DFT results

LuCrRh6 in P4/mmm by MS0 -> atomic volume 14.3 A^3/atom
MnCu4Hg5 in P4/mmm by MACE-MPA-0 (machine-learned potential) -> atomic volume 17.1 A^3/atom